Ta2V3Si (P63/mmc), +1.5% biaxial strain in the (0001) plane by PBE -> volume 15.0 Å^3/atom
NiPtFe6 (P4/mmm, #123) by EAM (force field) (remark: doubtful: it relaxed to a cell whose proportions differ from the given one's by over 8%) -> volume 11.5 Å^3/atom
B3AlN4 (P-43m) by RPBE -> volume 7.2 Å^3/atom
CrTi2N3 (Immm, #71) by PET-OMat-S (machine-learned potential) -> volume 9.3 Å^3/atom